Computed values

tetragonal CsBr2F [P4/mmm] was studied in r2SCAN+rVV10 and r2SCAN, where its total IR intensity equals 1402 km/mol and its highest LO frequency of the IR-active modes equals 298 cm^-1. cubic C [Fd-3m] was studied in r2SCAN, where its total IR intensity equals 0.00 km/mol. tetragonal PbTiO4 [I41md] was studied in r2SCAN, where its total IR intensity equals 10191 km/mol and its highest LO frequency of the IR-active modes equals 716 cm^-1.